When a single Ag adatom on monolayer MoS2 (unreacted with the surface) is calculated with r2SCAN+rVV10 (remark: this method missed its lab check), the atomic binding energy to the surface, referenced to the atom in vacuum (positive if bound) is 0.86 eV. When an individual In adatom on the (2×1) reconstruction of Si(100) with all dimer atoms singly H-terminated (adsorbed without reacting with the surface) is calculated with HSE06+D3(BJ)//r2SCAN+rVV10 (remark: the same calculation in r2SCAN+rVV10 missed its lab check; the program warned about an electronic state), the atomic binding energy to the surface, referenced to the atom in vacuum (positive if bound) is 1.33 eV. When a single In atom adsorbed on clean TiN(111) with Ti as the outermost layer (adsorbed without reacting with the surface) is calculated with r2SCAN+rVV10 (remark: this method missed its lab check; the slab's magnetism may be an artefact), the atomic binding energy to the surface, referenced to the atom in vacuum (positive if bound) is 3.27 eV.